{"formula": "HfGeTi2O8", "sg": "P2", "xc": "DFT-r2SCAN", "shortest Ge nearest-neighbour distance [Å]": 1.904, "longest Ge bond length in the first coordination shell [Å]": 1.914}
{"formula": "RuPtGeSi", "sg": "P2₁, no. 4", "xc": "DFT-PBE", "shortest Ge nearest-neighbour distance [Å]": 2.563, "longest Ge bond length in the first coordination shell [Å]": 3.168}
{"formula": "RuCo₃Ge₂Si₂", "sg": "Cm, no. 8", "xc": "DFT-PBEsol", "shortest Ge nearest-neighbour distance [Å]": 2.323, "longest Ge bond length in the first coordination shell [Å]": 2.929}
{"formula": "Ti₂GeSi₃", "sg": "C2, no. 5", "xc": "DFT-PBE", "shortest Ge nearest-neighbour distance [Å]": 2.574, "longest Ge bond length in the first coordination shell [Å]": 2.829}
{"formula": "PtNi₃GeSi₃", "sg": "Pm, no. 6", "xc": "DFT-PBE", "shortest Ge nearest-neighbour distance [Å]": 2.325, "longest Ge bond length in the first coordination shell [Å]": 2.520}
{"formula": "Ge₃Cl₈", "sg": "P2₁/c, no. 14", "xc": "rev-vdW-DF2", "shortest Ge nearest-neighbour distance [Å]": 2.275, "longest Ge bond length in the first coordination shell [Å]": 2.487}
{"formula": "Pt3PdGeSi3", "sg": "Pm", "xc": "DFT-PBE", "shortest Ge nearest-neighbour distance [Å]": 2.520, "longest Ge bond length in the first coordination shell [Å]": 2.941}
{"formula": "SnSi₃C₂Ge₂", "sg": "Cm, no. 8", "xc": "DFT-PBE", "shortest Ge nearest-neighbour distance [Å]": 2.496, "longest Ge bond length in the first coordination shell [Å]": 3.057}
{"formula": "Zn2GeSiN4", "sg": "Pc", "xc": "DFT-PBEsol", "shortest Ge nearest-neighbour distance [Å]": 1.843, "longest Ge bond length in the first coordination shell [Å]": 1.866}
{"formula": "GeSiO₄", "sg": "P2₁, no. 4", "xc": "DFT-PBE", "shortest Ge nearest-neighbour distance [Å]": 1.754, "longest Ge bond length in the first coordination shell [Å]": 1.768}
{"formula": "monoclinic cobalt monogermanide", "sg": "C2/m, no. 12", "xc": "DFT-PBE", "shortest Ge nearest-neighbour distance [Å]": 2.379, "longest Ge bond length in the first coordination shell [Å]": 2.524}
{"formula": "GeCSe4", "sg": "Cc", "xc": "DFT-PBE", "shortest Ge nearest-neighbour distance [Å]": 2.394, "longest Ge bond length in the first coordination shell [Å]": 2.470}